DFT results

Calculations on reacted H2S (split into SH (on Hf) and H (on O)) on bare monoclinic HfO2(001) (coverage 0.95 per nm²) with r2SCAN on r2SCAN+rVV10 geometries (remark: the surface is metastable, as it has a lower form; other products may be lower) yield an adsorbate-induced vacuum level shift relative to the adsorbate-free surface of 0.11 eV.